Calculated properties

Compound, Space group, Theory, Remark, Energy of mixing from LaYAl2O6 and LaYSc2O6 in the I-42m structure [meV/atom]
La2Y2Sc3AlO12, P-4, DFT-PBE, doubtful: it includes the strain energy of another functional's geometry, 9.127